Calculated properties

compound & space group & method & atomic volume [Å3/atom] \\
\hline
tetragonal RhCu$_2$Al$_3$ & P4/mmm, no. 123 & vdW-DF-C09 & 13.2 \\